Task: estimate the RPBE against the same mixture result for sudburyite (PdSb) [No. 194] (compare: mixture).
Answer: RPBE reaction energy for formation from the competing phases -32 meV per atom

Q: What does RPBE against the same mixture give for LiErRh2 [No. 225] (compare: mixture)?
A: The RPBE reaction energy for formation from the competing phases is 47 meV per atom.

Q: What does RPBE against the same mixture give for NiScAsO6 [No. 149] (compare: mixture)?
A: The RPBE reaction energy for formation from the competing phases is -22 meV per atom.

Task: estimate the RPBE against the same mixture result for LaNi2SbO6 [No. 176] (compare: mixture).
Answer: RPBE reaction energy for formation from the competing phases -1 meV per atom

Q: What does RPBE against the same mixture give for NaCuS [P4/nmm] (compare: mixture)?
A: The RPBE reaction energy for formation from the competing phases is 69 meV per atom.

Task: estimate the RPBE against the same mixture result for KBaNbO4 [No. 12] (compare: mixture).
Answer: RPBE reaction energy for formation from the competing phases -42 meV per atom

Q: What does RPBE against the same mixture give for Mg3B4O9 [No. 15] (compare: mixture)?
A: The RPBE reaction energy for formation from the competing phases is 45 meV per atom.

Q: What does RPBE against the same mixture give for TaFeAs [Pnma] (compare: mixture)?
A: The RPBE reaction energy for formation from the competing phases is 4 meV per atom.